DFT results

| Formula | Space group | Case | Theory | Remark | ε∞ (isotropic average) | Long-wavelength index of refraction (isotropic average) |
|---|---|---|---|---|---|---|
| C16H16N2Se4 | P-1 | - | r2SCAN | - | 3.761 | 1.939 |
| Cu2InAlO4 | P2/m | P = 1.5 GPa | PBEsol | doubtful | 5.508 | 2.347 |
| Mg2V2O7 | C2/m | - | PBEsol | - | 4.441 | 2.107 |
| Ba2Cu2Cd2O5 | C2/m | - | PBEsol | doubtful | 6.759 | 2.600 |
| CaTiIrAl | F-43m | - | N12 | doubtful | 26.05 | 5.104 |
| Hg2SiTe4 | I-42m | - | PBEsol | doubtful | 12.29 | 3.505 |
| NaBiS2 | R-3m | input structure in space group R-3m | PBEsol | - | 8.643 | 2.940 |
| HgAt2 | I-42d | - | PBEsol | doubtful | 8.307 | 2.882 |
| Mg2CdZnO4 | P3m1 | (0001) plane strained biaxially by +1.2% | r2SCAN | doubtful | 3.773 | 1.942 |
| HgGa2O2Se2 | P1 | - | PBEsol | doubtful | 7.793 | 2.792 |
| Li4Sn2S5O | Cm | - | PBEsol | doubtful | 5.370 | 2.317 |
| Sr4Sb2O | I4mm | - | PBEsol | doubtful | 9.643 | 3.105 |